Calculated properties

- monoclinic Fe-Co-Pd-Ni compound Fe2Co2PdNi [Cm]: PET-OMat-S (machine-learned potential) frequency of the lowest Γ-point optical mode (negative values denote imaginary frequencies) 130.5 cm-1
- monoclinic Co3Ni3Sn4S4 (cobalt nickel tin sulfide) [Cm]: PET-OMat-S (machine-learned potential) frequency of the lowest Γ-point optical mode (negative values denote imaginary frequencies) 62.57 cm-1
- NbSSe, atomically thin sheet: PBEsol frequency of the lowest Γ-point optical mode (negative values denote imaginary frequencies) 160.1 cm-1
- trigonal GaAlP2 (gallium aluminum phosphide) [P3m1], 4 GPa: GFN1-xTB (tight binding) frequency of the lowest Γ-point optical mode (negative values denote imaginary frequencies) 61.43 cm-1
- cubic Cd3SnS4 (cadmium tin sulfide) [Pm-3m]: PET-OMAD-S (machine-learned potential) frequency of the lowest Γ-point optical mode (negative values denote imaginary frequencies) 52.11 cm-1
- trigonal Ga2AlSb3 (gallium aluminum antimonide) [P3m1]: PET-MAD-S 1.6 (machine-learned potential) frequency of the lowest Γ-point optical mode (negative values denote imaginary frequencies) 29.19 cm-1
- Sr2AgInO4 [P4/mmm]: SevenNet-0 (machine-learned potential) frequency of the lowest Γ-point optical mode (negative values denote imaginary frequencies) -73.21 cm-1
- trigonal CdZnSSe [P3m1]: PBEsol frequency of the lowest Γ-point optical mode (negative values denote imaginary frequencies) 44.46 cm-1
- tetragonal Al3SbAs2 [I-4m2]: PET-OMat-S (machine-learned potential) frequency of the lowest Γ-point optical mode (negative values denote imaginary frequencies) 69.70 cm-1
- cubic perovskite caesium cadmium fluoride, ε_biax = -1% in the (001) plane: SevenNet-0 (machine-learned potential) frequency of the lowest Γ-point optical mode (negative values denote imaginary frequencies) 72.22 cm-1
- rhombohedral Sn2SSe [R-3m], in the Pb2SSe lattice: LDA frequency of the lowest Γ-point optical mode (negative values denote imaginary frequencies) -61.83 cm-1
- monoclinic Al5PAs4 [Cm]: GFN1-xTB (tight binding) frequency of the lowest Γ-point optical mode (negative values denote imaginary frequencies) 58.84 cm-1
- rhombohedral Cd2AsCl [R3m]: PET-OMat-S+D3(BJ) (machine-learned potential) frequency of the lowest Γ-point optical mode (negative values denote imaginary frequencies) 27.25 cm-1
- wurtzite aluminium nitride [P63mc]: PW91 frequency of the lowest Γ-point optical mode (negative values denote imaginary frequencies) 238.8 cm-1, average high-frequency dielectric constant 4.510, direction-averaged n(0) 2.124, optical anisotropy Δn (n_e − n_o) 0.052; vs lab value: electronic permittivity 4.6, refractive index 2.15 (infrared)
- cubic Li-Mg-Pt compound LiMg2Pt [Fm-3m], ε_biax = +1% in the (001) plane: PBE frequency of the lowest Γ-point optical mode (negative values denote imaginary frequencies) 154.8 cm-1
- CaTlScN2 [R3m]: PET-OMat-S (machine-learned potential) frequency of the lowest Γ-point optical mode (negative values denote imaginary frequencies) 92.06 cm-1
- tetragonal Zr-Ag compound Zr2Ag [I4/mmm]: LDA frequency of the lowest Γ-point optical mode (negative values denote imaginary frequencies) 122.3 cm-1
- orthorhombic Al4P2AsSb [Pmm2], uniaxial [010] strain of +2%, laterally clamped: PBEsol frequency of the lowest Γ-point optical mode (negative values denote imaginary frequencies) 69.85 cm-1
- tetragonal Ta3Mo3N4 (tantalum molybdenum nitride) [P4mm], -0.5% axial strain in the [110] direction: r2SCAN frequency of the lowest Γ-point optical mode (negative values denote imaginary frequencies) 74.24 cm-1
- trigonal SnC5Si2 [P3m1]: PBE frequency of the lowest Γ-point optical mode (negative values denote imaginary frequencies) 87.16 cm-1
- B20 cobalt monosilicide [P213], ε_biax = +1.6% in the (111) plane: GFN1-xTB (tight binding) frequency of the lowest Γ-point optical mode (negative values denote imaginary frequencies) 155.7 cm-1
- rock-salt stannous telluride [Fm-3m], biaxially strained by +2.25% in the (0001) plane, cell otherwise fixed: PBE frequency of the lowest Γ-point optical mode (negative values denote imaginary frequencies) 12.27 cm-1
- orthorhombic CaTi2S4 (calcium titanium sulfide) [Imma]: PET-OMat-S (machine-learned potential) frequency of the lowest Γ-point optical mode (negative values denote imaginary frequencies) 61.55 cm-1
- trigonal InScAl2N4 (indium scandium aluminum nitride) [P3m1]: r2SCAN frequency of the lowest Γ-point optical mode (negative values denote imaginary frequencies) 87.58 cm-1, average high-frequency dielectric constant 5.337
- rhombohedral MgZnGe2O6 [R3]: PBEsol frequency of the lowest Γ-point optical mode (negative values denote imaginary frequencies) 130.7 cm-1
- rhombohedral BaMgSe2 (barium magnesium selenide) [R-3m], 4 GPa: PBE frequency of the lowest Γ-point optical mode (negative values denote imaginary frequencies) 101.3 cm-1
- orthorhombic CrTaSe4 (chromium tantalum selenide) [Cmmm]: SevenNet-l3i5 (machine-learned potential) frequency of the lowest Γ-point optical mode (negative values denote imaginary frequencies) -45.05 cm-1
- In2AsP [P-4m2], -1% uniaxial strain along [001]: GFN1-xTB (tight binding) frequency of the lowest Γ-point optical mode (negative values denote imaginary frequencies) 32.12 cm-1
- cadmium gallium oxide spinel, ε_biax = -0.5% in the (001) plane: PBEsol frequency of the lowest Γ-point optical mode (negative values denote imaginary frequencies) 128.8 cm-1, average high-frequency dielectric constant 4.583, direction-averaged n(0) 2.141
- cubic Mg-Cd compound MgCd [Fd-3m]: PBEsol frequency of the lowest Γ-point optical mode (negative values denote imaginary frequencies) 92.89 cm-1
- L12 scandium trialuminide: LDA frequency of the lowest Γ-point optical mode (negative values denote imaginary frequencies) 246.1 cm-1
- tetragonal La3Zr3In2C2 (lanthanum zirconium indium carbide) [P-4m2]: MACE-MPA-0 (machine-learned potential) frequency of the lowest Γ-point optical mode (negative values denote imaginary frequencies) -240.4 cm-1